{"formula": "cubic Al8Ag7Ni", "sg": "Pm-3m, #221", "xc": "DFT (PBEsol)", "remark": "doubtful: the cell and its end members may not have kept one structure", "energy of mixing from NiAl and AgAl in the Pm-3m structure [meV/atom]": 11.29}